formula	symmetry	case	theory	remark	⁹¹Zr anisotropic hyperfine coupling constant b (A∥ = a + 2b) [MHz]
monoclinic zirconium oxide	P21/c	La_Zr-Ti_Zr, charge -2, spin 1/2, about C1 symmetry, nucleus: Zr with 7 O at 2.06 to 2.23 Å, 3.27 Å from the atom with the most spin	PBEsol on HSE06 geometries	hardly checked against measurements for such a metal; the isotropic part lacks core polarization	-0.30